FeAsS in P21/c, (001) surface, 10.5 Å film by rVV10 (remark: doubtful) → work function 4.91 eV
CrB-type SrSi in Cmcm, (100) surface, 7.2 Å film by PBE+D3 (remark: doubtful: it includes the strain energy of another functional's geometry) → E_surf 1.06 J m-2